Simulation summary

crystal, space group, functional, calculated energy band gap [eV]
TiPdSi2, P21/m, PBEsol+SOC, 0.0